{"compound": "Ir2Si", "space_group": "Fm-3m, no. 225", "system": "(111) facet, t_film = 12.9 Å", "method": "r2SCAN+SOC", "remark": "doubtful: it includes the strain energy of another functional's geometry", "γ_surf [J m⁻²]": 2.30}
{"compound": "ScCuGa2", "space_group": "Cmcm", "system": "(010) surface, 9.6 Å film", "method": "PET-OMAD-S (machine-learned potential)", "γ_surf [J m⁻²]": 1.22}
{"compound": "ScPt5Zn4", "space_group": "P4/mmm, no. 123", "system": "(110) facet, t_film = 8.2 Å", "method": "HSEsol", "remark": "doubtful: it includes the strain energy of another functional's geometry", "γ_surf [J m⁻²]": 1.83}
{"compound": "K2HOBr", "space_group": "P2_1/m, no. 11", "system": "(010) facet, t_film = 4.2 Å", "method": "GGA-PBEsol", "γ_surf [J m⁻²]": 0.24}